First-principles data

| Crystal | Space group | System | Theory | Work function Φ [eV] |
|---|---|---|---|---|
| ScTi4In5 | P4/mmm | (110) surface, 8.5 Å film | r²SCAN+D3(BJ) | 4.0 |